Simulation summary

When orthorhombic Al₃P₂Sb (space group Imm2, no. 44) is calculated with GAM, the computed lowest direct bandgap is 1.089 eV. We ran r2SCAN+SOC on TiNb2C2 (space group Immm) and found that its formation energy per atom is -0.75 eV per atom. When rhombohedral LiGeNO (space group R3m, no. 160) is calculated with r2SCAN, the mean atomic volume is 10.7 A^3/atom. We ran TM on orthorhombic TaNb₂Mn (space group Immm, no. 71) and found that its mean atomic volume is 16.0 A^3/atom. We ran LAK on cubic In₄Ni₄Bi₃Sb (space group P4̄3m, no. 215) (remark: doubtful: it includes the strain energy of another functional's geometry) and found that its energy relative to the composition-weighted average of InNiSb and InNiBi in their F4̄3m forms is 0.676 meV per atom. We ran r2SCAN on tetragonal In₄AsPBi₂ (space group I4̄, no. 82) and found that its mean atomic volume is 32.3 A^3/atom. We ran r2SCAN on tetragonal WAgGa (space group P4/nmm, no. 129) and found that its crystal density is 12.39 g/cm3, its average nearest-neighbor distance is 2.717 Å, its cell parameter a is 3.221 Å, its length of lattice vector c is 9.337 Å and its average distance from the W site to its 9 nearest neighbors is 2.716 Å. When orthorhombic PbSi₅C₆ (space group C222, no. 21) is calculated with LDA, the electron band mass is 0.38 m0.